Calculated properties

We ran r²SCAN+rVV10 on a surface Ru atom (bonded to O and 9 Ru, and to Zn of the adsorbate; 1.1 Å below the adsorbate-free surface's top heavy atom; one of 3 alike) beside reacted ZnMe2 (split into CH3Zn (on Ru) and CH3 (on Ru)) on (2×2)-O/Ru(0001) (0.25 ML, hcp hollow) (surface coverage 0.99 nm⁻²) (remark: other products may be lower) and found that its bond length d(Ru-O) is 2.01 angstrom, its length of the shortest ruthenium–ruthenium bond is 2.57 angstrom, its upper end of the Ru–Ru bond-length range is 2.85 angstrom and its r(Ru_surf–Zn_ads) is 2.68 angstrom.